formula & space group & theory & surface energy by the RPA [J/m²] \\
\hline
SnIrMg & F-43m & RPA on RPBE's orbitals, for r2SCAN's lowest face & 1.14 \\
Cu3Ac & R-3m & RPA on RPBE's orbitals, for r2SCAN+rVV10's lowest face & 1.10 \\
Na2CuZnAl3Si2 & Imm2 & RPA on RPBE's orbitals, for r2SCAN's lowest face & 0.35 \\
MgO & P63/mmc & RPA on RPBE's orbitals, for r2SCAN's lowest face & 1.56 \\
HgK2B3CN2 & C2 & RPA on RPBE's orbitals, for r2SCAN+rVV10's lowest face & 0.29 \\
rocksalt hafnium(IV) carbide & Fm-3m & RPA on RPBE's orbitals, for r2SCAN's lowest face & 2.12 \\
L21 TiFe2Si & - & RPA on RPBE's orbitals, for r2SCAN's lowest face & 2.91 \\
Pd3Al4Ge & R3m & RPA on RPBE's orbitals, for r2SCAN's lowest face & 1.24 \\
WMgN2 & P63/mmc & RPA on RPBE's orbitals, for r2SCAN's lowest face & 2.81 \\
cubic barium metastannate & Pm-3m & RPA on RPBE's orbitals, for r2SCAN's lowest face & 1.34 \\
CuSc2S & Cmcm & RPA on RPBE's orbitals, for r2SCAN+rVV10's lowest face & 0.78 \\
TiZr3O & Pm-3m & RPA on RPBE's orbitals, for r2SCAN+rVV10's lowest face & 1.79 \\
RuNi2Ta & P4/mmm & RPA on RPBE's orbitals, for PBEsol's lowest face & 2.81 \\
NiGaSn & F-43m & RPA on RPBE's orbitals, for r2SCAN's lowest face & 1.27 \\
AlInO2 & R-3m & RPA on RPBE's orbitals, for r2SCAN+rVV10's lowest face & 0.71 \\